Computed values

compound	symmetry	functional	result
BaCu2Ge2O7	Pnma, No. 62	a learned potential, quasi-harmonic to first order, on a structure that the potential relaxed and DFT didn't	orientationally averaged coefficient of linear thermal expansion α at 300 K from a machine-learned interatomic potential 8.3 10⁻⁶/K; MLIP-predicted mean CLTE, 300 K to 1000 K 9.6 10⁻⁶/K; Grüneisen parameter γ at 300 K (MLIP) 0.91; thermal pressure coefficient at 300 K from a machine-learning potential 2.05 MPa/K; linear thermal expansion coefficient along the a axis at 300 K from a machine-learning potential 12.3 10⁻⁶/K; αb (300 K, MLIP) 2.2 10⁻⁶/K
Li2SnSe3	Cc, No. 9	DFT (r2SCAN)	formation enthalpy -0.96 eV/atom